Computed values

Calculations on the (11-20) facet of CrCdTlCl6 (P312, #149) (9.7 Å thick layer) with r2SCAN yield a net magnetization of 0.33 μB/atom.

Calculations on the (001) facet of CoRb2F4 (I4/mmm, #139) (6.8 Å thick layer) with r2SCAN yield a mean nearest-neighbor separation of 2.263 angstrom, a slab thickness d between the centres of the outermost atoms of 3.992 angstrom and a shortest nearest-neighbor distance of 1.996 angstrom.

With r2SCAN+D3(BJ), we obtain for the neutral zinc self-interstitial in ZnCaPH (R-3m, #166) (periodic cell with 32 atoms) a calculated max. energy gap near EF of 0.439 eV and a calculated energy gap between occupied and unoccupied states of 0.439 eV.

With r2SCAN+rVV10, we obtain for a two-dimensional crystal of TiCl2 (titanium dichloride) (R3m, #160) (2-layer slab) an electron affinity of 3.42 eV.

Calculations on a sheet of HfSn2S3Se3 (R3) (3 layers) with LDA (remark: doubtful) yield an ionization energy of 6.02 eV.

Calculations on the (100) facet of SnCdNaKS4 (I-4, #82) (10.5 Å thick layer) with r2SCAN yield an electron affinity of 3.94 eV.

Calculations on a neutral S-on-Se antisite (site 1 of 6) in HfSnSSe3 (P3m1) (36-atom cell, from the pure elements) with LDA (remark: doubtful: it includes the strain energy of another functional's geometry) yield a defect formation enthalpy ΔHf of -0.25 eV.

Calculations on InY3Mg2 (P-3m1, #164) with PET-MAD-S 1.6 (machine-learned potential) yield an elastic modulus C44 of 24.65 GPa, a polycrystalline Poisson's ratio ν (Hill average) of 0.255, an isotropic aggregate VP of 4.484 km s⁻¹, a transverse elastic wave velocity in the polycrystal of 2.573 km s⁻¹ and a Debye temperature (elastic) of 283.3 K.

Calculations on the (100) surface of BaAu (Pnma) (12.4 Å film) with optB88-vdW yield a work function φ of 2.25 eV.

With LDA, we obtain for the (11-20) facet of NiCoTaSi3 (R3m, #160) (9.6 Å thick layer) a work function φ of 4.78 eV.

With HSE06, we obtain for Cs2Ga2As2O (C2/m) a shortest nearest-neighbor distance of 1.872 angstrom.

Calculations on Al3InGe4O14 (R-3m) with PBEsol (remark: doubtful) yield a directional harmonic mean hole mass ⟨1/mh*⟩⁻¹ of 1.040 m_0.